Compound	Case	Method	Remark	Result
transition state of the gas-phase ligand exchange Ni(tmeda)Cl2 + SiH2I2 → Ni(tmeda)ClI + SiH2ClI	triplet path; tmeda: tetramethylethylenediamine	ωB97X-D3(BJ)	-	bond-forming Si···Cl distance 2.24 Å; MBO(Si···Cl) for the bond being formed 0.80
the gas-phase abstraction SiCl(CH3)3 + SiCl3 → Si(CH3)3 + SiCl4	-	ωB97X-D3(BJ)	-	length of the first reactant's silicon–chlorine bond undergoing reaction 2.08 Å; Mayer bond order of the reacting Si-Cl bond in the first reactant 1.09; q_Hirshfeld(Si) in the first reactant 0.39 e
gas-phase reaction Rh(Me-amd)(CO)2 + SiH2Cl2 → Rh(Me-amd)(SiH2Cl)Cl(CO)2	Me-amd: N,N'-dimethylacetamidinate	ωB97X-D3(BJ)	the path may end in a higher isomer of the product	Si···Cl distance for the cleaved bond in the product 4.71 Å; Mayer bond order of the broken Si-Cl bond in the product 0.06; length of the newly formed Rh–Si bond in the product 2.30 Å; Mayer bond order of the new Rh-Si bond in the product 0.82; length of the newly formed Rh–Cl bond in the product 2.47 Å; Mayer bond order of the new Rh-Cl bond in the product 0.79
intermediate of the gas-phase reaction HfCl4 + Si(OH)3(Si(OH)3) → Hf(Si(OH)3)Cl3 + SiCl(OH)3	singlet, whose only reacting bonds are the old Si-Si and the new Si-Cl, off the path; second reactant: a molecular model of an oxygen vacancy, which is an Si-Si bond; surface modeled: silica	ωB97X-D3(BJ)	-	r(Si–Cl) for the bond made in the reaction 2.19 Å; Mayer bond order of the Si–Cl bond formed in the reaction 0.92